First-principles data

According to PET-OMat-S (machine-learned potential), MnNbP2 (space group P-3m1) has a formation energy of -0.72 eV/atom. At the GGA-PBEsol level, SnGeS2 (space group P4/mmm) shows a formation energy of -0.32 eV/atom. At the PET-OMat-S (machine-learned potential) level, Ag2 Al2 Cu1 (space group R3m) shows a formation energy of -0.03 eV/atom. At the PBE+D3(BJ) level, Nb1 S4 Se4 W3 (space group P3m1) shows a formation energy of -0.81 eV/atom. According to DFT-LDA, AgPtAu2 (space group P-6m2) has a formation energy of 0.00 eV/atom. At the GGA-PBE level, Au2 Co8 Zn3 (space group I-43m) shows a formation energy of 0.12 eV/atom. At the GGA-PBEsol level, O8 Ti1 V3 (space group Cmmm) (remark: doubtful: it includes the strain energy of another functional's geometry) shows a formation energy of -2.68 eV/atom. At the GGA-PBE level, spinel CuCo2Se4 (space group Fd-3m) shows a formation energy of -0.32 eV/atom.